{"compound": "Sc2Ba2P2O", "space_group": "I4/mmm", "method": "r²SCAN+rVV10", "average volume per atom [Å3/atom]": 26.7}
{"compound": "Ta2La2BaN6(103) slab", "space_group": "I4/mmm", "system": "terminated by N over La and N", "method": "r2SCAN meta-GGA", "surface energy γ [J/m²]": 1.04}
{"compound": "CoNaCs2F6(100) slab", "space_group": "C2/m", "system": "terminated by Cs over F", "method": "r²SCAN+U", "surface energy γ [J/m²]": 0.30}
{"compound": "Sr3AlAs3", "space_group": "Cmce", "system": "As vacancy, site 16g at 0.16 0.2 0.62", "method": "HSE06 hybrid DFT", "remark": "further charges may be stable", "(+3/+2) defect level above the top of the valence band [eV]": 0.11, "(+3/+2) defect level below the bottom of the conduction band [eV]": 1.47, "(+2/+1) defect level above the top of the valence band [eV]": 0.51, "(+2/+1) defect level below the bottom of the conduction band [eV]": 1.08}